Calculated properties

SrFe2IrO6(O2) in P-1
functional: r2SCAN+U
remark: has imaginary modes; may be too low, without LO-TO splitting
ω_max: 894 cm⁻¹

tetragonal V3B2 in P4/mbm, tetragonal
functional: r2SCAN meta-GGA
ω_max: 770 cm⁻¹
first moment of the normalized phonon density of states: 421 cm⁻¹
Θ_D from the first moment of the phonon DOS: 807 K
widest phononic band gap: 152 cm⁻¹
energy of zero-point lattice vibrations: 78.3 meV per atom
mass-specific isochoric heat capacity at 298 K: 0.508 J g⁻¹ K⁻¹

monoclinic Mn3Cr3O8 in C2/m, monoclinic
functional: r2SCAN+U
ω_max: 680 cm⁻¹
highest LO phonon frequency at Γ: 680 cm⁻¹
first moment of the normalized phonon density of states: 382 cm⁻¹
Θ_D from the first moment of the phonon DOS: 732 K
widest phononic band gap: 0 cm⁻¹
energy of zero-point lattice vibrations: 71.0 meV per atom

tetragonal Ag2GaAlTe4 in I-4, tetragonal
functional: r2SCAN+rVV10
ω_max: 318 cm⁻¹
highest LO phonon frequency at Γ: 316 cm⁻¹
first moment of the normalized phonon density of states: 131 cm⁻¹
Θ_D from the first moment of the phonon DOS: 251 K
widest phononic band gap: 87 cm⁻¹
energy of zero-point lattice vibrations: 24.3 meV per atom

La2Bi2O7 in Fd-3m
functional: r2SCAN meta-GGA
remark: has imaginary modes; may be too low, without LO-TO splitting
ω_max: 479 cm⁻¹

hexagonal EuCoOS in P63mc, hexagonal
functional: r2SCAN meta-GGA
remark: may be too low, without LO-TO splitting
ω_max: 525 cm⁻¹

beta-Sn2P2O7 in P-1
functional: r2SCAN meta-GGA
ω_max: 1205 cm⁻¹
highest LO phonon frequency at Γ: 1205 cm⁻¹
first moment of the normalized phonon density of states: 451 cm⁻¹
Θ_D from the first moment of the phonon DOS: 865 K
widest phononic band gap: 151 cm⁻¹
energy of zero-point lattice vibrations: 83.8 meV per atom

half-Heusler LiCdAs in F-43m, cubic
functional: r2SCAN meta-GGA
ω_max: 309 cm⁻¹
highest LO phonon frequency at Γ: 294 cm⁻¹
first moment of the normalized phonon density of states: 170 cm⁻¹
Θ_D from the first moment of the phonon DOS: 327 K
widest phononic band gap: 76 cm⁻¹
energy of zero-point lattice vibrations: 31.7 meV per atom